Calculated properties

Within r²SCAN+D3(BJ), Ta2MoS5Se [Cm] is found to have an average volume per atom of 19.2 Å³/atom.
Within BEEF-vdW, a BeZn$_2$SeTe$_2$(11-20) slab [P3m1] (8.2 Å film) is found to have a CBM depth below vacuum of 3.72 eV.
Within MS1, the neutral H interstitial in Ca$_3$InN$_3$ [P6$_3$/m] (28-atom cell, from the pure elements) (remark: doubtful: it includes the strain energy of another functional's geometry) is found to have a defect formation energy of -0.23 eV.
The (110) surface of Mg2Y3Au2AgIn [Amm2] (5.8 Å film) was studied in optPBE-vdW, where its work function φ equals 3.49 eV.
Within DFT (PBEsol), the (010) surface of Cs2AgNbS4 [Fddd] (17.6 Å film) is found to have an ionization potential of 4.72 eV.
Within WC, a Cr atom occupying a Co lattice site in CoPtF$_6$ [R-3] (1 in 4) (remark: doubtful: it includes the strain energy of another functional's geometry) is found to have an energy of substitution of -2.61 eV.
Within HSE06 hybrid DFT, a Nb$_5$Mo$_4$Ru(101) slab [P4/mmm] (12.5 Å film) is found to have a density of states within about 0.2 eV of the Fermi energy of 0.597 states/eV per atom.
Within DFT (PBEsol), ZrNbFe$_2$AsP [Pmn2$_1$] is found to have an average volume per atom of 13.6 Å³/atom.
Within r²SCAN+rVV10, a Na atom occupying a Ta lattice site (13-fold site) in Ta$_2$Se [P4/nmm] (1 in 16) is found to have an energy of substitution of 0.58 eV.
a Zr$_2$CrZn(110) slab [P4/mmm] (4.6 Å film) was studied in BEEF-vdW (remark: doubtful: it includes the strain energy of another functional's geometry), where its E$_{surf}$ equals 1.73 J/m^2.
RbTl$_2$F$_7$ [Cmmm] was studied in HSE06 hybrid DFT, where its ΔH$_f$ equals -2.12 eV atom⁻¹.
Within AM05, Fe2P-type Pt$_2$Ge is found to have a density of states within about 0.4 eV of the Fermi energy of 0.248 states/eV per atom.
A slab cut parallel to the (10-10) plane of GdPdAl (about 12 Å thick, with Y for the outermost Gd) was studied in HSE06 hybrid DFT, where its work function φ equals 2.96 eV.
Within HSE06 hybrid DFT, a SrZn$_2$(11-20) slab [P6$_3$/mmc] (8.7 Å film) is found to have a theoretical E$_g$ of 0.00 eV.
Within r2SCAN meta-GGA, neutral As on the Sb site in In$_3$GaAs$_3$Sb [Pmm2] (32-atom cell) is found to have an average outward displacement of the defect's nearest neighbors of -0.133 Å and a displacement d$_{max}$ of the most displaced host atom of 0.136 Å.
A Mg atom occupying an Al lattice site in Ti$_2$AlN [P6$_3$/mmc] (1 in 8) was studied in DFT (PBEsol), where its energy of substitution equals 1.16 eV.
Co$_2$AgAl$_4$ [R3m] was studied in PET-OMat-S (machine-learned potential), where its average volume per atom equals 14.4 Å³/atom.
Y4O2IBr3 [Cm] was studied in MACE-MPA-0 (machine-learned potential) (remark: doubtful: it includes the strain energy of another functional's geometry), where its ΔH$_f$ equals -2.29 eV atom⁻¹.
The neutral Si self-interstitial (Siᵢ) in Y₄SiSbTe₂ [No. 10] (32-atom cell) was studied in DFT (PBEsol), where its density of states within about 0.4 eV of the Fermi energy equals 0.354 states/eV per atom.
Within v2-sregTM, a VMo(110) slab [Fd-3m] (4.3 Å film) is found to have a work function φ of 4.67 eV.
Within DFT (PBEsol), an In$_2$GaTe$_2$Se(100) slab [Imm2] (6.3 Å film) is found to have an E$_{surf}$ of 0.43 J/m^2.
Within DFT-LDA, a Nb atom occupying a Sc lattice site in ScCuIn [P6$_3$/mmc] (1 in 12) (remark: doubtful: it includes the strain energy of another functional's geometry) is found to have an energy of substitution of 1.19 eV.
Within HSE06 hybrid DFT, a Pb atom occupying a Sn lattice site (next to 3 Au and 1 Sb) in Au$_2$Sn$_2$Sb [Cmc2$_1$] (1 in 12) is found to have a density of states within about 0.4 eV of the Fermi energy of 0.342 states/eV per atom.
Within DFT (PBEsol), a Ca$_3$TaN$_3$(001) slab [Cmcm] (7.6 Å film) is found to have a CBM depth below vacuum of 2.96 eV.